Simulation summary

We ran LDA on a bilayer of boron phosphide on MoSSe (Se-Mo-S from the bottom) sliding from AbA Bc to AbA Ca stacking (stacking listed bottom to top, anions in uppercase, layers strained to a common in-plane lattice constant) (remark: not checked against measurements; only one of the two stackings is stable, so it can't switch) and found that its change in the electrostatic potential step (vacuum above minus below) is -7.0 mV and its switchable 2D polarization (half the magnitude of the change in the vertical dipole per area) is 0.031 pC/m.
We ran HSE06-D3(BJ) on r2SCAN+rVV10 geometries on a HfSSe (S-Hf-Se from the bottom) on ZrS2 bilayer sliding from AbC AcB to AbC BaC stacking (stacking listed bottom to top, anions in uppercase, layers strained to a common in-plane lattice constant) (remark: not checked against measurements) and found that its change in the electrostatic potential step (vacuum above minus below) is -28.3 mV and its switchable 2D polarization (half the magnitude of the change in the vertical dipole per area) is 0.125 pC/m.
When a CdBr2 bilayer with antiparallel layers shifting laterally from AbC AcB to AbC BaC stacking order (bottom-up stacking notation, uppercase anions) is calculated with HSE06-D3(BJ) on r2SCAN+rVV10 geometries (remark: not checked against measurements), the change in the electrostatic potential step (vacuum above minus below) is 11.6 mV and the switchable 2D polarization (half the magnitude of the change in the vertical dipole per area) is 0.051 pC/m.
We ran HSE06-D3(BJ) on r2SCAN+rVV10 geometries on an antiparallel bilayer of CdI2 sliding from AbC AcB to AbC BaC stacking (sites lettered from the bottom, anions in capitals) (remark: not checked against measurements) and found that its change in the electrostatic potential step (vacuum above minus below) is -6.5 mV and its switchable 2D polarization (half the magnitude of the change in the vertical dipole per area) is 0.029 pC/m.
We ran HSE06-D3(BJ) on r2SCAN+rVV10 geometries on a SnSSe (Se-Sn-S from the bottom) on ZrSe2 bilayer sliding from AbC AbC to AbC BcA stacking (stacking listed bottom to top, anions in uppercase, layers strained to a common in-plane lattice constant) (remark: not checked against measurements) and found that its change in the electrostatic potential step (vacuum above minus below) is -60.9 mV and its switchable 2D polarization (half the magnitude of the change in the vertical dipole per area) is 0.270 pC/m.
When an antiparallel bilayer of CdI2-type ZnCl2 on HfS2 sliding from AbC AcB to AbC BaC stacking (stacking listed bottom to top, anions in uppercase, layers strained to a common in-plane lattice constant) is calculated with HSE06-D3(BJ) on r2SCAN+rVV10 geometries (remark: not checked against measurements), the change in the electrostatic potential step (vacuum above minus below) is -15.9 mV and the switchable 2D polarization (half the magnitude of the change in the vertical dipole per area) is 0.071 pC/m.
We ran HSE06-D3(BJ) on r2SCAN+rVV10 geometries on a SnSSe (S-Sn-Se from the bottom) on PtSe2 bilayer sliding from AbC AbC to AbC BcA stacking (stacking listed bottom to top, anions in uppercase, layers strained to a common in-plane lattice constant) (remark: not checked against measurements) and found that its change in the electrostatic potential step (vacuum above minus below) is -68.4 mV and its switchable 2D polarization (half the magnitude of the change in the vertical dipole per area) is 0.303 pC/m.
We ran HSE06-D3(BJ) on r2SCAN+rVV10 geometries on a bilayer of GaSe-type GaInTe2 (Te-In-Ga-Te from the bottom) on GaSe-type GaInTe2 (Te-Ga-In-Te from the bottom) sliding from AbbA BccB to AbbA CaaC stacking (bottom-up stacking notation, uppercase anions) (remark: not checked against measurements) and found that its change in the electrostatic potential step (vacuum above minus below) is 52.9 mV and its switchable 2D polarization (half the magnitude of the change in the vertical dipole per area) is 0.234 pC/m.
When a bilayer of GaSe-type Ga2SeTe (Se-Ga-Ga-Te from the bottom) on ZrSe2 sliding from AbC AccA to AbC BaaB stacking (sites lettered from the bottom, anions in capitals, strained to a common lattice) is calculated with HSE06-D3(BJ) on r2SCAN+rVV10 geometries (remark: not checked against measurements), the change in the electrostatic potential step (vacuum above minus below) is -60.3 mV and the switchable 2D polarization (half the magnitude of the change in the vertical dipole per area) is 0.267 pC/m.
We ran LDA on a bilayer of α-In2Se3-type In2Te3 (fourfold side down) sliding from AbBcA BaAcB to AbBcA CbBaC stacking (sites lettered from the bottom, anions in capitals) (remark: not checked against measurements; rough, as the gap is nearly or fully closed; a layer's own planes slip at some shifts, so it may keep its form only by symmetry) and found that its change in the electrostatic potential step (vacuum above minus below) is -10.1 mV, its switchable 2D polarization (half the magnitude of the change in the vertical dipole per area) is 0.045 pC/m and its peak interlayer shear stress (out of AbBcA CbBaC stacking) is 485 MPa.